Calculated properties

the 8-formula-unit BaTiO3 perovskite supercell with 2 Y substituted for Ba and 2 Al for Ti (1 SQS cell, stress = 0) was studied in r²SCAN+rVV10 (remark: not checked against measurements), where its energy with respect to 0.75 BaTiO3 + 0.25 YAlO3 in their perovskite phases equals 336.6 meV per formula unit.